compound  space group  system  method  computed energy gap [eV]
K2Se5  C2/m  at 2 GPa  PBE0  2.07